Simulation summary

| Compound | Space group | Functional | a-axis lattice thermal conductivity κ_lat at room temperature (r2SCAN+U, phonon BTE) [W/(m·K)] | Lattice contribution to the thermal conductivity along b at room temperature (Peierls–Boltzmann equation, r2SCAN with a Hubbard U correction) [W/(m·K)] | c-axis lattice thermal conductivity at room temperature from the Boltzmann transport equation with r2SCAN+U [W/(m·K)] | Phonon thermal conductivity κ_ph in the direction where it is highest, from the Boltzmann equation with r2SCAN+U at room temperature [W/(m·K)] | Thermal-conductivity-weighted median phonon mean free path Λ_50 at room temperature (Boltzmann transport, r2SCAN with Hubbard U) [nm] | Average lattice thermal conductivity of the isotopically pure crystal at room temperature (BTE, r2SCAN+U) [W/(m·K)] |
|---|---|---|---|---|---|---|---|---|
| AlC₂LiO₆ | No. 148 | r²SCAN+U | 14.28 | 14.28 | 4.69 | 14.28 | 21.1 | 11.14 |
| Cs₄P₂Zn | No. 166 | r²SCAN+U | 0.63 | 0.63 | 0.54 | 0.63 | 14.0 | 0.60 |